Simulation summary

crystal, system, method, remark, result
amorphous gallium zinc oxide with an atomic Ga:Zn ratio of 1:1, "Zn atom (bonded to 4 O; 3.24 Å from the defect) at an O vacancy holding one H (charge -1; as H on metal; the missing O was bonded to 2 Ga and 2 Zn; nearest metals Ga at 1.1 Å, Ga at 1.7 Å, Zn at 2.3 Å, Zn at 2.4 Å and Zn at 3.5 Å)", r²SCAN, such values missed their lab check; a learned potential made the glass; metals trap two of the electrons, nuclear quadrupole coupling constant C_Q of ⁶⁷Zn 36.9 MHz; asymmetry ηQ of the quadrupole coupling tensor 0.71
amorphous indium zinc oxide with an atomic In:Zn ratio of 1:5, "Zn atom (neighbours O at 1.87, 1.96, 2.04, 2.07 and 2.45 Å; nearest metal Zn at 2.74 Å; 3.59 Å from the defect) at interstitial H (charge +1; as a hydroxyl; nearest metals Zn at 2.2 Å, Zn at 2.3 Å, Zn at 2.4 Å, Zn at 2.5 Å and Zn at 2.6 Å)", LAK on r2SCAN geometries, such values missed their lab check; a learned potential made the glass, nuclear quadrupole coupling constant C_Q of ⁶⁷Zn -28.0 MHz; asymmetry ηQ of the quadrupole coupling tensor 0.12
amorphous InGaZnO4 of low density (5.53 g/cm³), "Zn atom (bonded to 3 O; 3.89 Å from the defect) at an O vacancy holding one H (charge -1; as H on metal; the missing O was bonded to 1 Ga and 2 Zn; nearest metals Zn at 1.2 Å, Zn at 1.8 Å, Ga at 1.9 Å, Zn at 3.3 Å and Ga at 3.8 Å)", LAK on r2SCAN geometries, "such values missed their lab check; a learned potential made the glass; it may ionize in a larger cell; metals trap two of the electrons, and in HSE06 such forms are almost never as stable as charge +1", nuclear quadrupole coupling constant C_Q of ⁶⁷Zn 55.0 MHz
amorphous gallium zinc oxide with an atomic Ga:Zn ratio of 2:1, "Zn atom (bonded to 6 O at 1.96 to 2.47 Å), defect-free, quenched sample 5", LAK on r2SCAN geometries, such values missed their lab check; a learned potential made the glass, nuclear quadrupole coupling constant C_Q of ⁶⁷Zn -23.2 MHz